Formula	System	Theory	Remark	C_Q(¹⁷O) [MHz]
a-InGaZnO4 obtained at a quenching rate of 3 K ps⁻¹	O atom (bonded to 1 In, 2 Ga and 1 Zn; 2.74 Å from the defect) at an O vacancy holding two H (charge 0; as two H on metals; the missing O was bonded to 1 In, 1 Ga and 2 Zn; nearest metals Ga at 1.9 Å, Zn at 2.2 Å, In at 2.4 Å, Zn at 2.5 Å and Ga at 3.5 Å)	HSE06 on r²SCAN geometries	such values missed their lab check; a learned potential made the glass	-4.24